Simulation summary

Formula; Space group; Theory; Energy of formation [eV/atom]
Hf2ZnSbAs2; P-4m2; LDA; -0.64
LiSr3AlAs2Se2; P2/m; r2SCAN+rVV10; -1.64
Sc2GeO5; C2/c; r2SCAN; -3.12
LaMgGa; P-62m; r2SCAN; -0.55